O-deficient site (V_O) with 2 H added, close to the a-HfO2/a-InGa3Zn2O8 interface (0.2 Å into the amorphous HfO2 from interface 1) was studied in TASK (remark: one site in one model; one charge is only metastable; the same calculation in HSE06 missed its lab check), where its Et − Ev (+2/0), a-InGa3Zn2O8 equals 3.01 eV.

O vacancy with added H near the amorphous Al2O3/amorphous InGa3Zn2O8 interface (1.2 Å into the amorphous Al2O3 from interface 1) was studied in r2SCAN meta-GGA (remark: one site in one model; one charge is only metastable; the passivant doesn't stay bonded at the defect; includes a wider rearrangement of the stack; its depth differs with its charge; the same calculation in HSE06 missed its lab check), where its Et − Ev (+3/+1), a-InGa3Zn2O8 equals 1.84 eV.